When LiBiO₂(OH)₂ [P1] is calculated with r2SCAN+D4, the B0 is 52 GPa.
When GdMg3Be(BF4)7F4 [P1] is calculated with r2SCAN+rVV10, the B0 is 34 GPa.
We ran r2SCAN on Au₇Hg [P-6m2] and found that its B0 is 141 GPa.
When NiP [P63/mmc] is calculated with r2SCAN, the B0 is 179 GPa.
We ran r2SCAN on La₂ThO₃Te₂ [P4/nmm] and found that its B0 is 49 GPa.
When CsHg [P-1] is calculated with r2SCAN+rVV10, the B0 is 9 GPa.
When Sc₂TaPd₉ [P4/mmm] is calculated with r2SCAN, the B0 is 178 GPa.
We ran r2SCAN on LiMg₄CoF₁₂ [P2₁2₁2] and found that its B0 is 91 GPa.
We ran r2SCAN on Ca₂Sn₃O₈ [C2/m] and found that its B0 is 122 GPa.
When LiMg₂AlV₄O₈ [I4/mmm] is calculated with r2SCAN+U, the B0 is 175 GPa.
When SrCdB₈O₁₄ [Pmn2₁] is calculated with r2SCAN, the B0 is 145 GPa.
When YGa₃Te₆ [P-31c] is calculated with r2SCAN+rVV10, the B0 is 13 GPa.
When Hf₂TaSi₂ [P4/mbm] is calculated with r2SCAN, the B0 is 175 GPa.
We ran r2SCAN+rVV10 on Sr₄MgTe₅ [R-3m] and found that its B0 is 39 GPa.
When Li₃Ti₃V₅Co₈Si₈ [R3m] is calculated with r2SCAN, the B0 is 188 GPa.
We ran r2SCAN on ThRuC₂ [P4₁] and found that its B0 is 195 GPa.